Computed values

Formula, System, Theory, Remark, Result
the gas-phase reaction AlH(CH3)Cl → Al(CH2)Cl + H2, -, RPBE//PBE0-D3(BJ), the same calculation in ωB97M-V missed its lab check on main-group barriers, activation enthalpy at 298 K (one step) 278.8 kJ/mol
gas-phase formation of SiH(CH3)2(OCH3) and CH4 from SiH(CH3)3 and CH3OH by protonolysis, -, ωB97M-V//ωB97X-D3(BJ), this method missed its lab check on activation energies, enthalpy barrier at 298 K with respect to the free reactants on the singlet potential energy surface 170.7 kJ/mol
gas-phase reaction Mo(MeCp)(CO)(NO) + B(OH)(OSiH3)2 → MoH(OB(OSiH3)2)(MeCp)(CO)(NO), second reactant: a molecular model of boron's hydroxyl; surface modeled: silica, r2SCAN-D4//ωB97X-D3(BJ), not checked against measurements, enthalpy barrier at 298 K with respect to the free reactants on the singlet potential energy surface -34.5 kJ/mol
the gas-phase reaction HfCp2Cl2 + SiH3NHSiH3 → Hf(N(SiH3)2)CpCl2 + CpH, second reactant: a molecular model of an imide bridge; surface modeled: silicon nitride, PBE0-D3(BJ)//ωB97X-D3(BJ), not checked against measurements, enthalpy barrier at 298 K with respect to the free reactants on the singlet potential energy surface 108.1 kJ/mol
gas-phase reaction MoCl4(PMe3)2 + NH3 → MoCl3(NH2)(PMe3)2 + HCl, -, PBE0-D3(BJ), not checked against measurements; the saddle lies below the separated products; a lower saddle may have been missed; the barrier from the reactants' complex may be much higher, "H_TS − ΣH(separated reactants) at 298 K, one step 44.8 kJ/mol; activation entropy at 298 K and 1 bar for a single step, relative to separated reactants -172 J/(mol K)"
gas-phase reaction Ti(CH3)2Cp2 → TiCp2 + C2H6, -, PBE0-D3(BJ), the same calculation in ωB97M-V missed its lab check on main-group barriers; the products need a change of spin, "activation enthalpy at 298 K (one step) 156.2 kJ/mol; one-step entropy of activation (298 K, 1 bar) -10 J/(mol K)"
the gas-phase reaction TiCp2Me2 + NH3 → TiCp2Me(NH2) + CH4, -, r2SCAN-D4//PBE0-D3(BJ), not checked against measurements; the barrier from the reactants' complex may be much higher, "H_TS − ΣH(separated reactants) at 298 K, one step 114.3 kJ/mol"
the gas-phase reaction Cu(iPr-amd) → CuH + CH3CH(CH3)NC(CH3)NC(CH3)CH3, "iPr-amd: N,N'-diisopropylacetamidinate", optB88-vdW//PBE0-D3(BJ), the same calculation in ωB97M-V missed its lab check on main-group barriers; the saddle lies below the separated products, activation enthalpy at 298 K (one step) 33.2 kJ/mol
the gas-phase reaction Ag(iPr-amd) + H2O → Ag(OH) + HiPr-amd, "iPr-amd: N,N'-diisopropylacetamidinato", CCSD(T)//PBE0-D3(BJ), not checked against measurements; the saddle lies below the separated products; the reactants first form a complex; the barrier from the reactants' complex may be much higher, "H_TS − ΣH(separated reactants) at 298 K, one step -57.2 kJ/mol"
gas-phase reaction SiH3N(CH3)2 → SiHN(CH3)2 + H2, -, rev-vdW-DF2//PBE0-D3(BJ), the same calculation in ωB97M-V missed its lab check on main-group barriers, activation enthalpy at 298 K (one step) 224.1 kJ/mol
vapor-phase conversion of InCl3 and CH3 into InCl2 and CH3Cl by an abstraction mechanism, -, CCSD(T)//ωB97X-D3(BJ), "the same calculation in ωB97M-V missed its lab check on activation energies; its basis overbinds saddles with such heavy atoms, so the barrier is probably too low", activation enthalpy at 298 K relative to the separated reactants on the doublet surface 62.5 kJ/mol
gas-phase formation of IrCl(CO)3 and CH3CHCH2 from Ir(CH2CHCH2)(CO)3 and HCl by protonolysis, -, ωB97M-V//ωB97X-D3(BJ), "this method missed its lab check on activation energies; part of the path wasn't followed, so the barrier may be higher", enthalpy barrier at 298 K with respect to the free reactants on the singlet potential energy surface 49.8 kJ/mol
gas-phase reaction Zr(MeCp)Et3 → Zr(MeCp)HEt2 + C2H4, -, ωB97M-V, not checked against measurements; the saddle lies below the separated products, "enthalpy of activation at 298 K (one step) 94.8 kJ/mol; ΔG^‡ for one step at 298 K, 1 bar 103 kJ/mol; ΔG^‡ for one step at 500 K, 1 bar 107 kJ/mol; ΔG^‡ for one step at 700 K, 1 bar 110 kJ/mol; activation entropy ΔS‡ at T = 298 K and p = 1 bar for a single step -28 J/(mol K)"
gas-phase protolysis CoCp(CO)2 + HCl → CoCl(CO)2 + CpH, -, PBE0-D3(BJ)//ωB97X-D3(BJ), the same calculation in ωB97M-V missed its lab check on activation energies, enthalpy barrier at 298 K with respect to the free reactants on the singlet potential energy surface 110.0 kJ/mol
the gas-phase reaction InH2(SiMe3) → InH + SiHMe3, -, PBE0-D3(BJ), not checked against measurements, enthalpy of activation at 298 K (one step) 118.9 kJ/mol; activation entropy ΔS‡ at T = 298 K and p = 1 bar for a single step -26 J/(mol K)
gas-phase reaction TeHCl → Te + HCl, -, ωB97M(2)//PBE0-D3(BJ), not checked against measurements; the products need a change of spin, enthalpy of activation at 298 K (one step) 166.1 kJ/mol
the gas-phase reaction MoCl5 + Si(NH2)(OSiH3)3 → Mo(NHSi(OSiH3)3)Cl4 + HCl, second reactant: a molecular model of an amino group on oxide; surface modeled: silicon oxynitride, PBE0-D3(BJ)//ωB97X-D3(BJ), not checked against measurements, activation enthalpy at 298 K relative to the separated reactants on the doublet surface -2.1 kJ/mol
gas-phase reaction Mo(NtBu)2(OiPr)2 → Mo(NtBu)2(OH)(OiPr) + propene, -, PBE0-D3(BJ), not checked against measurements, enthalpy of activation at 298 K (one step) 235.9 kJ/mol; activation entropy ΔS‡ at T = 298 K and p = 1 bar for a single step 10 J/(mol K)
the gas-phase reaction InCl2(NEt2) → InHCl2 + EtN=CHMe, -, PBE0-D3(BJ), not checked against measurements, enthalpy of activation at 298 K (one step) 139.1 kJ/mol; activation entropy ΔS‡ at T = 298 K and p = 1 bar for a single step -17 J/(mol K)
gas-phase silyl group transfer between SnCl4 and SiH2Cl2 producing Sn(SiHCl2)Cl3 and HCl, -, CCSD(T)//ωB97X-D3(BJ), "not checked against measurements; its basis overbinds saddles with such heavy atoms, so the barrier is probably too low", enthalpy barrier at 298 K with respect to the free reactants on the singlet potential energy surface 219.7 kJ/mol
the gas-phase silylation Co(acac)2 + SiH4 → Co(SiH3)(acac) + Hacac, "Hacac: acetylacetone (enol), acac: acetylacetonate", ωB97M-V//ωB97X-D3(BJ), not checked against measurements; the saddle lies below the separated products, enthalpic barrier on the quartet potential energy surface at 298 K with respect to infinitely separated reactants 160.9 kJ/mol
gas-phase reaction Zn(C2H5)F → ZnHF + C2H4, -, ωB97M-V//PBE0-D3(BJ), this method missed its lab check on main-group barriers, activation enthalpy at 298 K (one step) 228.7 kJ/mol
the gas-phase reaction cyclo[C(CH2CH3)CH2CH2CH2CH] → cyclo[C(CH2CH3)CHCH2CHCH] + H2, -, optB88-vdW//PBE0-D3(BJ), the same calculation in ωB97M-V missed its lab check on main-group barriers, activation enthalpy at 298 K (one step) 214.5 kJ/mol
the gas-phase addition MoO2F2 + SiH4 → MoH(O)(SiH3O)F2, -, PW6B95-D3(BJ)//ωB97X-D3(BJ), not checked against measurements, enthalpy barrier at 298 K with respect to the free reactants on the singlet potential energy surface 66.2 kJ/mol
gas-phase reaction Ge(OMe)2 → GeH(OMe) + HCHO, -, PBE0-D3(BJ), not checked against measurements; the saddle lies below the separated products, enthalpy of activation at 298 K (one step) 170.7 kJ/mol; activation entropy ΔS‡ at T = 298 K and p = 1 bar for a single step 0 J/(mol K)
gas-phase reaction GeH3(NEtMe) → GeH3(NHMe) + C2H4, -, ωB97M-V//PBE0-D3(BJ), not checked against measurements, "enthalpy of activation at 298 K (one step) 268.2 kJ/mol; ΔG^‡ for one step at 298 K, 1 bar 269 kJ/mol; ΔG^‡ for one step at 500 K, 1 bar 270 kJ/mol; ΔG^‡ for one step at 700 K, 1 bar 270 kJ/mol"
homogeneous gas reaction OsO4 + SiH4 → OsO2(SiH3O)(OH) (addition route), -, CCSD(T)//ωB97X-D3(BJ), "not checked against measurements; its basis overbinds saddles with such heavy atoms, so the barrier is probably too low", enthalpy barrier at 298 K with respect to the free reactants on the singlet potential energy surface 71.3 kJ/mol
gas-phase reaction Al(CH3CH(CH2)CH3)2(CH2CHCH2) → Al(CH3CH(CH2)CH3)(CH2CHCH2)(CH3) + CH3CHCH2, -, ωB97M-V//PBE0-D3(BJ), "this method missed its lab check on main-group barriers; a bond opens before this saddle, over an unknown barrier", activation enthalpy at 298 K (one step) 150.2 kJ/mol
gas-phase reaction InH3 + NH3 → InH2(NH2) + H2, -, r2SCAN-D4//PBE0-D3(BJ), not checked against measurements; the barrier from the reactants' complex may be much higher, "H_TS − ΣH(separated reactants) at 298 K, one step 54.7 kJ/mol"
the gas-phase reaction Zr(NMe2)4 + H2O → Zr(NMe2)3(OH) + HNMe2, -, CCSD(T)//PBE0-D3(BJ), not checked against measurements; the reactants first form a complex; the barrier from the reactants' complex may be much higher, "H_TS − ΣH(separated reactants) at 298 K, one step -29.3 kJ/mol"
gas-phase formation of Ga(CH3)2(OOH) and CH4 from Ga(CH3)3 and H2O2 by protonolysis, -, PBE0-D3(BJ)//ωB97X-D3(BJ), the same calculation in ωB97M-V missed its lab check on activation energies, enthalpy barrier at 298 K with respect to the free reactants on the singlet potential energy surface 25.5 kJ/mol
homogeneous gas reaction WO2Cl2 + NH3 → WO(NH2)(OH)Cl2 (addition route), -, ωB97M-V//ωB97X-D3(BJ), not checked against measurements, enthalpy barrier at 298 K with respect to the free reactants on the singlet potential energy surface 68.3 kJ/mol